DFT results

According to HISS, an O vacancy with added 2 H near the interface of SiO2 on the polar faces of 4H-SiC (0.7 Å into the amorphous SiO2 from interface 2, the C face, (000-1), of 4H-SiC against SiO2) (remark: one site in one model; one charge is only metastable; the passivant doesn't stay bonded at the defect; its depth differs with its charge; the same calculation in HSE06 missed its lab check) has a +2/0 CTL referenced to the 4H-SiC VBM of -0.46 eV and a +1/0 CTL referenced to the 4H-SiC VBM of -2.81 eV.